Computed values

PET-MAD-S 1.6 (machine-learned potential) predicts that indium gallium aluminum antimonide (InGaAlSb3) [Imm2, orthorhombic] (+0.5% uniaxial strain parallel to [001]) (remark: without LO-TO splitting) has a highest phonon wavenumber at q = 0 (without LO–TO splitting) of 317 cm-1.
GGA-PBEsol gives IrCo intermetallic [R-3m, rhombohedral] a unit-cell parameter a of 2.632 Å, a unit-cell edge length c of 12.41 Å, a mass per unit volume of 16.80 g/cc and a nearest-neighbor distance averaged over all atoms of 2.566 Å.
GGA-PBE gives ordered Hf0.5Ti0.5WO4 [Cmmm, orthorhombic] ([001] axis strained by +1%, remaining dimensions unchanged) an electronic DOS in a window of about ±0.4 eV centered on the Fermi energy of 0.426 states/eV per atom, an E_strained − E_unstrained of 1.591 meV per atom and a uniaxial normal stress (compression negative) of 4.301 GPa.
GGA-PBEsol predicts that ordered Sn0.5Ge2.5N4 [Pm, monoclinic] has a conduction-band effective mass of 0.22 m0.
PBE+U gives Li5VNi4O10 [R-3m] an E_form of -1.71 eV atom⁻¹.
GGA-PBEsol gives an ultrathin sheet of ordered PtZr0.5Ti0.5S4 (same cell size and shape as Hf2ZrTiS8) (remark: doubtful) a conduction-band effective mass of 0.83 m0.
GGA-PBEsol gives ordered PbS0.5Te0.5 [C2/m, monoclinic] (+1.5% uniaxial strain parallel to [001]) a unit-cell parameter a of 7.467 Å, a b of 13.18 Å, a unit-cell edge length c of 7.659 Å, a mass per unit volume of 8.053 g/cc, a nearest-neighbor distance averaged over all atoms of 2.989 Å and a min. S–1NN distance of 2.910 Å.
In experiments on unstrained GaSb (zincblende, F-43m), the density is 5610 kg/m³ (298 K). GGA-PBEsol gives wurtzite GaSb (-1.2% uniaxial strain parallel to [11-20]) a unit-cell parameter a of 4.308 Å, a unit-cell edge length c of 7.113 Å, a mass per unit volume of 5.609 g/cc, a nearest-neighbor distance averaged over all atoms of 2.634 Å, a min. Sb–1NN distance of 2.634 Å and a largest Sb–ligand distance in the first coordination shell of 2.653 Å.
GGA-PBE gives lithium manganese chloride (Li2MnCl4) [Fmmm, orthorhombic] (remark: doubtful) a conduction-band effective mass of 7.47 m0.
LDA gives ScGe2SbTe5 [P3m1, trigonal] (remark: doubtful: the gap is so narrow that the bands may be inverted) a conduction-band effective mass of 0.44 m0.
rev-vdW-DF2 gives Ge4SSe2Te [Pm] (-2% biaxial strain in the (001) plane) a theoretical band gap of 0.25 eV.
GGA-PBE predicts that barium lithium tin selenide (BaLi2SnSe4) [I-4, tetragonal] has a mass per unit volume of 4.085 g/cc and a nearest-neighbor distance averaged over all atoms of 2.640 Å.